With r2SCAN with half a core hole, we obtain for an O atom (neighbours Ga at 1.88 Å (which has 4 O), Ga at 1.98 Å (5 O), In at 2.20 Å (5 O), In at 2.61 Å (5 O); 2.25 Å from the defect) at an O vacancy (charge 0; the missing O was bonded to 3 In and 1 Ga; nearest metals In at 1.7 Å, In at 2.0 Å, In at 2.4 Å, Ga at 2.4 Å and Ga at 3.4 Å) in amorphous InGaO_x (In/Ga = 1/1) (broadening of 1 eV, energy axis shifted so the ZnO peak matches experiment) (remark: not checked against measurements; a learned potential made the glass) an absolute height of the 1st of 4 peaks in the oxygen K-edge absorption spectrum of 0.60 Mb, a σ_peak (O K-edge, 2nd of 4 peaks) of 0.91 Mb, an O K-edge absorption cross section at the 3rd of 4 peaks of 1.16 Mb and a photoabsorption cross-section σ at O K-edge peak 4 of 4 of 1.06 Mb.
With r2SCAN with a full core hole, we obtain for an O atom (neighbours In at 2.06 Å (which has 6 O), In at 2.08 Å (4 O), In at 2.16 Å (5 O)) in amorphous multicomponent oxide with In, Ga and Zn cations in a mole ratio of 2:1:2 (quenched sample no. 7, free of defects, convolved with a 1 eV broadening function, energies calibrated on the observed peak of ZnO) (remark: not checked against measurements; a learned potential made the glass) an absolute height of the 1st of 2 peaks in the oxygen K-edge absorption spectrum of 0.95 Mb and a σ_peak (O K-edge, 2nd of 2 peaks) of 0.88 Mb.